DFT results

As4O5Cl2 [P2_1/c, no. 14] by an optimally tuned hybrid (PBE-based) -> tuned short-range Hartree–Fock exchange fraction 41.8 %, Wannier spread Ω of the orbital used for tuning 1.39 Å²
Ra4ZrO6 [R-3c, no. 167] by an optimally tuned hybrid (PBE-based) -> tuned short-range Hartree–Fock exchange fraction 23.6 %, Wannier spread Ω of the orbital used for tuning 1.75 Å²
BiCuO2 [P2_1/m, no. 11] by an optimally tuned hybrid (PBE-based) -> tuned short-range Hartree–Fock exchange fraction 24.5 %, Wannier spread Ω of the orbital used for tuning 1.26 Å²
ZnTe [P6_3mc, no. 186] by an optimally tuned hybrid (PBE-based) -> tuned short-range Hartree–Fock exchange fraction 35.5 %, Wannier spread Ω of the orbital used for tuning 3.70 Å²
Hg2Nb2O7 [Fd-3m, no. 227] by an optimally tuned hybrid (PBE-based) -> tuned short-range Hartree–Fock exchange fraction 19.5 %, Wannier spread Ω of the orbital used for tuning 1.23 Å²
SrCaLaBiO6 [P21] by an optimally tuned hybrid (PBE-based) -> tuned short-range Hartree–Fock exchange fraction 22.6 %, Wannier spread Ω of the orbital used for tuning 1.68 Å²
GePo2O6 [P2_1/c, no. 14] by an optimally tuned hybrid (PBE-based) -> tuned short-range Hartree–Fock exchange fraction 22.3 %, Wannier spread Ω of the orbital used for tuning 1.08 Å²
CsAlO2 [Fd-3m, no. 227] by an optimally tuned hybrid (PBE-based) -> tuned short-range Hartree–Fock exchange fraction 32.4 %, Wannier spread Ω of the orbital used for tuning 2.12 Å²
Ag2BeSnSe4 [I-4, no. 82] by an optimally tuned hybrid (PBE-based) -> tuned short-range Hartree–Fock exchange fraction 31.0 %, Wannier spread Ω of the orbital used for tuning 2.43 Å²
CuMg2AlSe4 [I-42m] by an optimally tuned hybrid (PBE-based) -> tuned short-range Hartree–Fock exchange fraction 28.0 %, Wannier spread Ω of the orbital used for tuning 4.33 Å²
CdBeSe2 [Pna2_1, no. 33] by an optimally tuned hybrid (PBE-based) -> tuned short-range Hartree–Fock exchange fraction 35.9 %, Wannier spread Ω of the orbital used for tuning 2.77 Å²
KTaO(P2O7) [P2_1/c, no. 14] by an optimally tuned hybrid (PBE-based) -> tuned short-range Hartree–Fock exchange fraction 29.0 %, Wannier spread Ω of the orbital used for tuning 1.10 Å²